Formula; Space group; System; Method; Isotropic ¹³C hyperfine coupling constant [MHz]; Dipolar ¹³C hyperfine coupling constant T (A∥ = a_iso + 2T) [MHz]; Voronoi spin population of the atom [electrons]
4H-silicon carbide; P63mc, #186; complex formed by C on the Si site and a Si vacancy (C_{Si}–V_{Si}), 4H polytype, charge -2, spin 1, on the hexagonal site of Si and the quasi-cubic site of Si, about C1 symmetry, nucleus: C with 4 Si at 1.87 to 1.90 Å, 2.92 Å from the atom with the most spin, mean of 2 alike; DD-PBE0 on HSE06 geometries; 10.3; 1.77; 0.033